We ran DFT-r2SCAN on hexagonal Ti5In (P-62m, #189) (-0.5% biaxial strain in the (0001) plane) and found that its lowest optical phonon at the zone centre (negative if imaginary) is 124.8 cm⁻¹.
We ran DFT-r2SCAN on HfV2N (P4/nmm) (on the lattice of HfTa2N) (remark: doubtful) and found that its lowest optical phonon at the zone centre (negative if imaginary) is 88.16 cm⁻¹.
We ran DFT-PBEsol on L12 TiPd3 (+1.5% biaxial strain in the (111) plane, other dimensions held) and found that its lowest optical phonon at the zone centre (negative if imaginary) is 129.2 cm⁻¹.
We ran DFT-r2SCAN on layered LiMoO2 (R-3m, #166) (at 6 GPa) and found that its lowest optical phonon at the zone centre (negative if imaginary) is 295.3 cm⁻¹.
When Sc2PbSb (R-3m) is calculated with MACE-MPA-0 (machine-learned potential), the lowest optical phonon at the zone centre (negative if imaginary) is 82.92 cm⁻¹.
When PbGe2Te3 (Cm) (-2% biaxial strain in the (001) plane) is calculated with DFT-r2SCAN, the lowest optical phonon at the zone centre (negative if imaginary) is 42.06 cm⁻¹.
We ran DFT-PBEsol on SnGe3Si8 (P3m1) and found that its lowest optical phonon at the zone centre (negative if imaginary) is 46.58 cm⁻¹.
We ran PET-OMat-S (machine-learned potential) on MgVO3 (Cmcm) (-0.8% biaxial strain in the (100) plane) and found that its lowest optical phonon at the zone centre (negative if imaginary) is 82.07 cm⁻¹.